Simulation summary

With DFT-r2SCAN, we obtain for MgAu2Ga intermetallic (No. 194) a ρ of 11.20 g/cm³, an energy above the lowest-energy combination of other phases of -21 meV atom⁻¹, an energy of cohesion of 3.29 eV/atom and a Fermi-level density of states of 0.21 per eV per atom.
With DFT-r2SCAN, we obtain for the strontium rhodium hafnium oxide Sr2RhHfO6 (No. 12) a ρ of 7.16 g/cm³, an energy above the lowest-energy combination of other phases of 0 meV atom⁻¹, an energy of cohesion of 6.00 eV/atom and a Fermi-level density of states of 0.38 per eV per atom.
With r2SCAN+U, we obtain for CoSn(BO3)2 (R-3) a ρ of 5.08 g/cm³ and an energy above the lowest-energy combination of other phases of -5 meV atom⁻¹.
With DFT-r2SCAN, we obtain for UFe2Si2 (I4/mmm) a ρ of 8.63 g/cm³, an energy above the lowest-energy combination of other phases of -39 meV atom⁻¹, an energy of cohesion of 5.25 eV/atom and a Fermi-level density of states of 0.48 per eV per atom.
With r2SCAN+rVV10, we obtain for Ag2ZrF7 (Cmcm) a ρ of 4.93 g/cm³, an energy above the lowest-energy combination of other phases of 131 meV atom⁻¹ and an energy of cohesion of 4.42 eV/atom.
With r2SCAN+rVV10, we obtain for RaTaO2N (No. 123) a ρ of 10.64 g/cm³, an energy above the lowest-energy combination of other phases of 54 meV atom⁻¹ and an energy of cohesion of 6.64 eV/atom.
Calculations on Ca2Ga2O5 (Ima2) with DFT-r2SCAN yield a ρ of 4.58 g/cm³, an energy above the lowest-energy combination of other phases of 9 meV atom⁻¹ and an energy of cohesion of 5.30 eV/atom.
Calculations on Nd4SmN4 (C2/m) with DFT-r2SCAN yield a ρ of 7.58 g/cm³, an energy above the lowest-energy combination of other phases of 10 meV atom⁻¹ and a Fermi-level density of states of 0.30 per eV per atom.
Calculations on Zn2Mo3O8 (P63mc) with DFT-r2SCAN yield a ρ of 6.36 g/cm³, an energy above the lowest-energy combination of other phases of -31 meV atom⁻¹ and an energy of cohesion of 5.27 eV/atom.
With r2SCAN+rVV10, we obtain for PtGeS (No. 29) a ρ of 9.79 g/cm³, an energy above the lowest-energy combination of other phases of -232 meV atom⁻¹ and an energy of cohesion of 5.11 eV/atom.
Calculations on the niobium sulfide Nb14S5 (No. 62) with DFT-PBEsol yield a ρ of 7.98 g/cm³, an energy above the lowest-energy combination of other phases of -9 meV atom⁻¹ and a Fermi-level density of states of 0.53 per eV per atom.
With DFT-r2SCAN, we obtain for the cesium lead oxide Cs2PbO2 (No. 2) a ρ of 5.81 g/cm³, an energy above the lowest-energy combination of other phases of -16 meV atom⁻¹ and an energy of cohesion of 3.35 eV/atom.
Calculations on LiCdAsO4 (Cmcm) with r2SCAN+rVV10 yield a ρ of 5.10 g/cm³, an energy above the lowest-energy combination of other phases of 4 meV atom⁻¹ and an energy of cohesion of 4.20 eV/atom.
Calculations on double perovskite Ca2FeWO6 with r2SCAN+U yield a ρ of 5.85 g/cm³ and an energy above the lowest-energy combination of other phases of -13 meV atom⁻¹.
With r2SCAN+rVV10, we obtain for La3As2Se (No. 71) a ρ of 6.17 g/cm³, an energy above the lowest-energy combination of other phases of -6 meV atom⁻¹, an energy of cohesion of 5.62 eV/atom and a Fermi-level density of states of 0.31 per eV per atom.
Calculations on laitakarite (Bi4Se3) with r2SCAN+D4 yield a ρ of 8.22 g/cm³, an energy above the lowest-energy combination of other phases of 6 meV atom⁻¹ and a Fermi-level density of states of 0.05 per eV per atom.
With r2SCAN+rVV10, we obtain for the palladium osmium selenide Pd8OsSe15 (No. 146) a ρ of 7.78 g/cm³, an energy above the lowest-energy combination of other phases of 167 meV atom⁻¹, an energy of cohesion of 3.69 eV/atom and a Fermi-level density of states of 0.56 per eV per atom.
Calculations on Tl2GeSe3 (No. 2) with r2SCAN+rVV10 yield a ρ of 6.86 g/cm³, an energy above the lowest-energy combination of other phases of -2 meV atom⁻¹ and an energy of cohesion of 3.24 eV/atom. When Tl2GeSe3 (P-1) is measured, the density is 6.81 g/cm³ (triclinic, X-ray density).
With DFT-r2SCAN, we obtain for the lead copper sulfide PbCu3S4 (No. 156) a ρ of 5.58 g/cm³, an energy above the lowest-energy combination of other phases of 35 meV atom⁻¹, an energy of cohesion of 3.64 eV/atom and a Fermi-level density of states of 0.22 per eV per atom.
With r2SCAN+U+rVV10, we obtain for nickel(II) hexachlorostannate(IV) (NiSnCl6) (No. 163) a ρ of 3.39 g/cm³ and an energy above the lowest-energy combination of other phases of -33 meV atom⁻¹.
With DFT-r2SCAN, we obtain for In4Ge2O8(OH)F3 (Pc) a ρ of 5.63 g/cm³, an energy above the lowest-energy combination of other phases of 10 meV atom⁻¹ and an energy of cohesion of 4.51 eV/atom.
With DFT-r2SCAN, we obtain for cubic perovskite SrTaO3 (Pm-3m) a ρ of 8.02 g/cm³, an energy above the lowest-energy combination of other phases of 74 meV atom⁻¹, an energy of cohesion of 6.78 eV/atom and a Fermi-level density of states of 0.22 per eV per atom.
Calculations on the copper chromium telluride CuCr2Te4 (No. 227) with DFT-r2SCAN yield a ρ of 6.41 g/cm³, an energy above the lowest-energy combination of other phases of -31 meV atom⁻¹, an energy of cohesion of 3.25 eV/atom and a Fermi-level density of states of 0.34 per eV per atom. Measurements on it find a density of 6.67 g/cm³ (spinel).
Calculations on YGa3 intermetallic (No. 194) with DFT-r2SCAN yield a ρ of 6.45 g/cm³, an energy above the lowest-energy combination of other phases of 8 meV atom⁻¹, an energy of cohesion of 3.74 eV/atom and a Fermi-level density of states of 0.25 per eV per atom.
Calculations on Bi2SeS2 (No. 62) (NM calculation) with DFT-r2SCAN yield a ρ of 6.68 g/cm³ and an energy of cohesion of 3.00 eV/atom.
Calculations on SrMg2Ag4 intermetallic (No. 139) with DFT-PBEsol yield a ρ of 6.53 g/cm³, an energy above the lowest-energy combination of other phases of 16 meV atom⁻¹ and a Fermi-level density of states of 0.38 per eV per atom.
Calculations on Ta5Mo4Co intermetallic (No. 123) with DFT-r2SCAN yield a ρ of 13.78 g/cm³, an energy above the lowest-energy combination of other phases of 19 meV atom⁻¹, an energy of cohesion of 6.88 eV/atom and a Fermi-level density of states of 0.66 per eV per atom.
With r2SCAN+rVV10, we obtain for BeP2 (C2/c) a ρ of 2.50 g/cm³, an energy above the lowest-energy combination of other phases of -214 meV atom⁻¹ and an energy of cohesion of 4.07 eV/atom. Measurements on BeP2 (phase not stated) find a density of 2.49 g/cm³.
Calculations on the titanium niobium carbide TiNbC (No. 156) with DFT-r2SCAN yield a ρ of 6.22 g/cm³, an energy above the lowest-energy combination of other phases of 69 meV atom⁻¹, an energy of cohesion of 6.87 eV/atom and a Fermi-level density of states of 0.56 per eV per atom.
Calculations on L11 NiCu with DFT-r2SCAN yield a ρ of 9.35 g/cm³, an energy above the lowest-energy combination of other phases of 39 meV atom⁻¹, an energy of cohesion of 4.22 eV/atom and a Fermi-level density of states of 0.57 per eV per atom.
With DFT-r2SCAN, we obtain for double perovskite lanthanum magnesium titanate a ρ of 6.06 g/cm³, an energy above the lowest-energy combination of other phases of -29 meV atom⁻¹ and an energy of cohesion of 6.70 eV/atom.
With r2SCAN+rVV10, we obtain for Bi3SbS6 (No. 11) a ρ of 6.24 g/cm³, an energy above the lowest-energy combination of other phases of 3 meV atom⁻¹ and an energy of cohesion of 3.31 eV/atom.